Simulation summary

SrPuN2 (space group R-3m) by r²SCAN → E_VBM − E_VBM(opposite spin) 1.14 eV, E_CBM(opposite spin) − E_CBM 0.44 eV
TiIr₆Zn₅ (space group Cmmm) by r²SCAN → reflectivity (450 nm) 51 %, reflectivity (550 nm) 47 %, reflectivity (633 nm) 45 %, reflectivity (650 nm) 45 %
Ca₄BiSbS (space group I4mm) by r²SCAN+rVV10 → density of states effective mass for electrons 0.42 mₑ, effective density of states in the conduction band at 300 K 6.7e+18 per cm³, energy separation to the next conduction band 0.06 eV, hole eff. mass 0.40 mₑ, hole DOS effective mass 0.49 mₑ, valence-band effective DOS at 300 K 8.6e+18 per cm³
Li₅USe₅ (space group C2/m) by HSE → computed band gap 1.9 eV
RhPd₂PtSn₂ (space group Pmc2₁) by r²SCAN → PDOS(EF) of rhodium 4d orbitals per eV per atom of Rh 0.46, PDOS(EF) of palladium 4d orbitals per eV per atom of Pd 0.12, PDOS(EF) of platinum 5d orbitals per eV per atom of Pt 0.17, PDOS(EF) of tin 5s orbitals per eV per atom of Sn 0.026, PDOS(EF) of tin 5p orbitals per eV per atom of Sn 0.17
Y₄RhPd₂ (space group R3̄m) by r²SCAN → real part of the dielectric function at 633 nm -3.8, ε2 at 633 nm 12
Cu2HgO4 (space group I41/a) by r²SCAN shifted to the HSE06 gap → computed optical absorption onset relative to Eg 0.20 eV, energy at which direct absorption first reaches 10 per micrometre 2.42 eV, optical absorption coefficient for vertical transitions at a wavelength of 589 nm 9.2 per μm, η_max of an ideal 0.5 μm thick solar cell (direct transitions only) 25.6 %
LiYb₂F₇ (space group Cmm2) by r²SCAN → Bader volume averaged over Li sites 3.6 Å³, Bader volume averaged over Yb sites 11.7 Å³, Bader volume averaged over F sites 16.4 Å³
Ca₂YBiO₆ (space group R3̄) by r²SCAN → ratio of bulk to shear moduli (K/G) 1.83, speed of sound (longitudinal) 6.24 km/s, shear sound velocity 3.51 km/s, Debye velocity 3.90 km/s, characteristic Debye temperature Θ 479 K, glass limit of κ_lat 1.3 W/m·K
Mg₈RhAg₂ (space group Immm) by r²SCAN → compression modulus 58 GPa
MgIn19 (space group P4/mmm) by r²SCAN → unscreened intraband plasma energy 8.27 eV, smallest principal Drude plasma energy ħω_p 7.81 eV, energy of the lowest plasmon mode 11.10 eV, LSPR quality factor −ε′/ε″ (λ = 633 nm) 2.7, fraction of incident sunlight absorbed by an opaque specimen 10 %, visible light transmittance of a 10 nm film 14 %
Ca₁₁SnSb₉ (space group Iba2) by r²SCAN+rVV10 → PDOS(EF) of calcium 3d orbitals per eV per atom of Ca 0.19, PDOS(EF) of tin 5s orbitals per eV per atom of Sn 0.71, PDOS(EF) of tin 5p orbitals per eV per atom of Sn 0.18, PDOS(EF) of antimony 5s orbitals per eV per atom of Sb 0.014, PDOS(EF) of antimony 5p orbitals per eV per atom of Sb 0.34